DFT results

Calculations on InZnLa in C2/m, monoclinic with r2SCAN meta-GGA yield an elastic Debye temperature θ_D of 258.7 K.